BaZrSe3 in Pnma by r2SCANh → theoretical least direct gap 1.48 eV, theoretical band gap with spin-orbit coupling 1.32 eV, density 5.44 g/cm³, energy above competing phases 26 meV/atom
triclinic Cu2O4Ta in No. 2 by the learned potential PET-MAD, at its own relaxed structure and not DFT's → volume in a learned potential, at its own relaxed structure 12.83 Å³ per atom, formation energy in a learned potential, at its own relaxed structures -1.685 eV per atom, energy above rivals in a learned potential, at its own relaxed structures 173 meV per atom
Ac4NiMn3O12 in P4/mnc by r2SCAN+U fit to orders → magnon bandwidth by the fit to orders 384 meV, Curie-Weiss temperature by the fit to orders 1133 K, mean-field Curie temperature by the fit to orders 1140 K, spin-wave stiffness by the fit to orders 268 meV Å²
BaFe2TiO6 in Cm by r2SCAN+U → density 5.48 g/cm³, energy above competing phases 31 meV/atom
rhombohedral Ca2Ni7 in No. 166, (0001) surface plane by r2SCAN → surface energy 1.23 J/m²
hexagonal HNi3Sc in No. 194 by r2SCAN+DMFT at 600 K with a fixed double counting, paramagnetic → paramagnet's gap by DMFT 0.0 eV, largest instantaneous local moment along one axis by DMFT 0.96 μB, paramagnet's largest lasting local moment along one axis by DMFT 0.03 μB
triclinic Ba3La2Sb4 in No. 2 by PET-MAD, harmonic, on a structure that the potential relaxed and DFT didn't → lowest optical phonon at Γ (negative if imaginary) by a learned potential 30 cm⁻¹, highest phonon at Γ without the LO shift by a learned potential 135 cm⁻¹, lowest phonon among the waves that double the cell (negative if imaginary) by a learned potential 22 cm⁻¹, most imaginary phonon (negative, or 0 if there is none) by a learned potential 0 cm⁻¹, top of the phonon spectrum by a learned potential 147 cm⁻¹, mean phonon frequency by a learned potential 86 cm⁻¹
NiAuSn2Bi4 in R-3m by r2SCAN+rVV10 → formation energy 0.06 eV per atom
triclinic Au2O3SSe3 in No. 2 by r2SCAN+rVV10 → density 6.77 g/cm³, energy above competing phases 110 meV/atom, cohesive energy 3.49 eV/atom
orthorhombic Nb3S6Ti in No. 36 by PBEsol → bulk modulus 93 GPa
NiScAlS4 in P2/c by HSE06+D3 → magnetic moment 0.00 μB per atom
monoclinic HfO4V in No. 12 by r2SCAN+U → density 6.25 g/cm³, energy above competing phases 45 meV/atom
monoclinic FFeO3Ti in No. 4 by r2SCAN+U → shear modulus 78 GPa, Young's modulus 203 GPa
tetragonal Co4Nb2TiZn in No. 123 by PBEsol → formation energy -0.19 eV per atom
triclinic Al4In3Se8Tl in No. 2 by r2SCAN+rVV10 → bulk modulus 35 GPa
orthorhombic Ga2LiMnNi4 in No. 47 by r2SCAN → shear modulus 50 GPa, Young's modulus 135 GPa
wurtzite-derived Mg2N3Sb, (100) surface plane by r2SCAN+rVV10 → surface energy 1.56 J/m²
MoSbO4 in I41md by HSE06 → formation energy -1.52 eV per atom
BaNi2Al in Cmmm by r2SCAN → theoretical band gap 0.00 eV
monoclinic MgNb2Ti in No. 11 by r2SCAN → density 5.69 g/cm³, energy above competing phases 25 meV/atom, cohesive energy 4.79 eV/atom, states at Fermi level 1.01 per eV per atom
orthorhombic CuFeO5Y2 in No. 31, transition: Néel by HSE06 fit to orders → Curie-Weiss temperature by the fit to orders in HSE06 -700 K
monoclinic Cu3O6Sm2 in No. 12 by r2SCAN+U → formation energy -2.14 eV per atom
orthorhombic AlGe2Mn2 in No. 65 by r2SCAN → magnetic moment 0.00 μB per atom
orthorhombic AlGaO3 in No. 33 by r2SCAN → bulk modulus 210 GPa
monoclinic yttrium phosphate in No. 14 by r2SCAN → shear modulus 66 GPa, Young's modulus 171 GPa
tetragonal chromium arsenate in No. 109 by r2SCAN+U → bulk modulus 223 GPa
rhombohedral As2Mg3N2Y2 in No. 166 by HSE06 → theoretical least direct gap 1.08 eV, theoretical band gap with spin-orbit coupling 0.57 eV
orthorhombic S3Zn2 in No. 20 by r2SCAN+rVV10 → magnetic moment 0.00 μB per atom
monoclinic CsCu4F12Rb in No. 4 by r2SCAN+rVV10 → shear modulus 29 GPa, Young's modulus 70 GPa
rhombohedral BaLaLiO6Te in No. 146, (0001) surface plane by r2SCAN+rVV10 → surface energy 1.00 J/m²
BaBeB5 in P4mm by r2SCAN → density 3.96 g/cm³, energy above competing phases 211 meV/atom, cohesive energy 5.46 eV/atom, states at Fermi level 0.26 per eV per atom
trigonal Eu3Hf3Sb4 in No. 162 by r2SCAN → volume 29.0 Å³ per atom